- HfZr2TiO8 (hafnium zirconium titanium oxide) (C222), +3% (010) biaxial strain, out-of-plane dimension fixed: DSH theoretical energy gap 5.5 eV